formula & space group & system & theory & remark & relaxation volume at charge -2, Fermi level at the top of the valence band [Å3] & relaxation volume in charge state -2 with the Fermi level at the conduction band minimum [Å3] \\
\hline
HfSiO₄ & I4₁/amd & Hᵢ–Ti_Hf, lowest-energy configuration for each charge state & HSE06 & the pair may not be bound; not checked against measurements & 2.8 & -5.1 \\